| Crystal | System | Functional | Remark | Result |
|---|---|---|---|---|
| Ga on Mo's site in free-standing monolayer 2H-MoTe2 | - | HSE06 | such sites, shapes and spins missed their lab check | Bader (QTAIM) charge of the Ga atom, q = -1 0.76 e; d(Ga–Te) to the nearest neighbour at q = -2 2.67 Å; Bader (QTAIM) charge of the Ga atom, q = -2 0.77 e |
| GaF3(01-12) at its fivefold site | top Ga atom (originally bonded to 5 F) carrying 1 H (the surface has 1 F fewer), 2.01 nm² cell | r²SCAN+rVV10 | a state may be metastable | Ga Bader charge 1.98 e; displacement of the Ga atom away from the surface 0.00 Å; shortest gallium–surface bond length 1.86 Å; number of remaining Ga–surface bonds 4 |